r²SCAN predicts that Sn4Pt2Ir in R-3m, #166 has a R at λ = 450 nm of 54 %, a R at λ = 550 nm of 48 %, a R at λ = 633 nm of 50 % and a R at λ = 650 nm of 51 %. r²SCAN gives In5AgTi6 in Cmmm, #65 a worst-axis ρ_0λ of 81.7 ×10⁻¹⁶ Ω m². r2SCAN + spin-orbit coupling gives ThK2Br6 in P21/c, #14 a valence-band spin splitting of 0.00 meV, a linear-in-k valence-band spin-splitting parameter of 0.00 eV Å, a spin-splitting energy ΔE (CB) of 0.00 meV and a spin-splitting parameter α of the conduction band of 0.00 eV Å. r²SCAN predicts that Co3FeGe in Cmcm, #63 has a plasma frequency of 5.68 eV, a Fermi-surface rms average of v_F of 5.26 ×10⁵ m/s, a ρ_0 × λ of 10.4 ×10⁻¹⁶ Ω m², a minimum unscreened plasma frequency of 5.00 eV, a plasma frequency along the direction where it is highest of 6.15 eV and a ρ × λ (best axis) of 8.07 ×10⁻¹⁶ Ω m². r²SCAN gives Mo4Sc in I4/m, #87 a C11 of 295 GPa, a C12 of 164 GPa, a C13 of 122 GPa, a C33 of 366 GPa, a C44 of 56.0 GPa and a C66 of 85.4 GPa. r²SCAN gives Mn6SmGe6 in P6/mmm, #191 a Sm 5d electron count per atom (filled states) of 2.6, a centre of gravity of the occupied Sm 5d states with respect to the Fermi energy of -3.10 eV, a Mn 3d electron count per atom (filled states) of 5.9, a centre of gravity of the occupied Mn 3d states with respect to the Fermi energy of -2.07 eV, a Ge 4s electron count per atom (filled states) of 1.4 and a centre of gravity of the occupied Ge 4s states with respect to the Fermi energy of -8.90 eV. r²SCAN predicts that Am2PbSi2S8 in Cc, #9 has an enthalpy of formation of -1.25 eV per atom. r²SCAN predicts that Ru2TlO8 in C2/m, #12 has an enthalpy of formation of -0.76 eV per atom. r²SCAN gives AuTa2 in Fmmm, #69 an average QTAIM charge of Ta of 0.47 e and an average QTAIM charge of Au of -0.95 e. HSE predicts that C6H8Be2F6N4 in C2/c, #15 has a computed E_g (direct) of 5.07 eV and a computed band gap with SOC of 4.77 eV. r²SCAN gives Co6YSi6 in P6/mmm, #191 a wavelength of the dip in R(λ) of 560 nm and a dip reflectance of 32 %. r²SCAN gives Cu8ZnAl2 in P-1 a wavelength of the dip in R(λ) of 520 nm and a dip reflectance of 41 %.